{"compound": "TaNi5", "space_group": "P-62m, No. 189", "system": "-4.5% uniaxial strain along [0001]", "method": "PBEsol", "ΔE vs. the undeformed cell [meV atom⁻¹]": 23.76, "axial stress under uniaxial loading (tensile positive) [GPa]": -14.87}
{"compound": "ZnCN2", "space_group": "R-3m, No. 166", "system": "-2.4% biaxial strain in the (11-20) plane, other dimensions held", "method": "PBEsol", "ΔE vs. the undeformed cell [meV atom⁻¹]": 16.44, "average in-plane stress (σ_xx + σ_yy)/2 (tensile > 0) [GPa]": -10.13}
{"compound": "Heusler ZrPd2Al", "space_group": "Fm-3m, No. 225", "system": "+3% biaxial strain in the (001) plane", "method": "EAM (force field)", "ΔE vs. the undeformed cell [meV atom⁻¹]": 0.195, "average in-plane stress (σ_xx + σ_yy)/2 (tensile > 0) [GPa]": 0.299}
{"compound": "ordered Mg0.5Zn0.5O", "space_group": "P-3m1, No. 164", "system": "+1% uniaxial strain along [0001]", "method": "PBEsol", "ΔE vs. the undeformed cell [meV atom⁻¹]": 0.757, "axial stress under uniaxial loading (tensile positive) [GPa]": 2.766}
{"compound": "BeHF", "space_group": "I2_12_12_1, No. 24", "system": "-3% biaxial strain in the (100) plane", "method": "r2SCAN+D3(BJ)", "ΔE vs. the undeformed cell [meV atom⁻¹]": 4.327, "average in-plane stress (σ_xx + σ_yy)/2 (tensile > 0) [GPa]": -2.416}
{"compound": "YMn2Ga2C", "space_group": "P4/mmm, No. 123", "system": "-1% uniaxial strain along [100]", "method": "MACE-MPA-0 (machine-learned potential)", "ΔE vs. the undeformed cell [meV atom⁻¹]": 0.958, "axial stress under uniaxial loading (tensile positive) [GPa]": -2.131}
{"compound": "cubic CdO2", "space_group": "Pa-3, No. 205", "system": "-2.4% biaxial strain in the (110) plane", "method": "PBEsol", "ΔE vs. the undeformed cell [meV atom⁻¹]": 7.067, "average in-plane stress (σ_xx + σ_yy)/2 (tensile > 0) [GPa]": -3.785}
{"compound": "GaAlN2", "space_group": "Cm", "system": "+2.25% uniaxial strain along [100]", "method": "r2SCAN", "ΔE vs. the undeformed cell [meV atom⁻¹]": 5.200, "axial stress under uniaxial loading (tensile positive) [GPa]": 6.802}
{"compound": "CaO2", "space_group": "C2/c", "system": "-4.5% biaxial strain in the (001) plane, other dimensions held", "method": "PET-OMat-S (machine-learned potential)", "ΔE vs. the undeformed cell [meV atom⁻¹]": 39.41, "average in-plane stress (σ_xx + σ_yy)/2 (tensile > 0) [GPa]": -12.06}
{"compound": "YTlSe2", "space_group": "P6_3/mmc, No. 194", "system": "-2% biaxial strain in the (0001) plane", "method": "r2SCAN", "ΔE vs. the undeformed cell [meV atom⁻¹]": 6.236, "average in-plane stress (σ_xx + σ_yy)/2 (tensile > 0) [GPa]": -1.757}
{"compound": "Ba2Cu2STeSe", "space_group": "Cm, No. 8", "system": "-1% biaxial strain in the (001) plane", "method": "r2SCAN+D3(BJ)-ATM", "ΔE vs. the undeformed cell [meV atom⁻¹]": 1.244, "average in-plane stress (σ_xx + σ_yy)/2 (tensile > 0) [GPa]": -0.788}
{"compound": "BaCaZnBi2", "space_group": "Cmc2_1, No. 36", "system": "+0.5% biaxial strain in the (001) plane", "method": "PBEsol", "ΔE vs. the undeformed cell [meV atom⁻¹]": 0.404, "average in-plane stress (σ_xx + σ_yy)/2 (tensile > 0) [GPa]": 0.413}